Simulation summary

rhombohedral BiAlO3 (space group R3c) by r2SCAN meta-GGA -> fixed-lattice dE_VBM/dT at 300 K 0.50 meV/K, VBM ZPR (fixed lattice) 245 meV, fixed-lattice ΔE_VBM(300 K) 340 meV